DFT results

formula, space group, case, functional, cell volume per atom [Å3/atom]
tohdite (Al5HO8), -, -, r²SCAN, 8.4
S6Sn5, "C2/m, monoclinic", -, r²SCAN+rVV10, 24.3
HfZrNi4B4, P4/mmm, no spin, r²SCAN, 10.2
Cu4MnPd3, "Immm, orthorhombic", -, r²SCAN, 13.2